DFT results

- MgMoCo (space group Pm, no. 6): r2SCAN E$_{form}$ 0.09 eV/atom
- Lu$_2$NiO$_5$ (space group Pbam, no. 55): r2SCAN+U E$_{form}$ -2.67 eV/atom
- Y$_2$Si$_5$ (space group P1, no. 1): r2SCAN E$_{form}$ -0.51 eV/atom
- VB$_4$ (space group Pnnm, no. 58): r2SCAN E$_{form}$ -0.32 eV/atom